Computed values

r2SCAN on HSE06 geometries predicts that the complex formed by a missing In atom and a missing O atom (v_In–v_O) in c-In2O3 (charge 0, spin 1/2, on the In site with 6 O at a mean 2.19 Å, about C1 symmetry, nucleus: In with 6 O at 2.05 to 2.28 Å, 2.28 Å from the atom with the most spin) (remark: this charge is never the stable one; the isotropic part lacks core polarization) has a Fermi contact hyperfine parameter a of ¹¹⁵In of -58.9 MHz and a ¹¹⁵In anisotropic HF coupling A_aniso (A∥ = A_iso + 2A_aniso) of -2.24 MHz.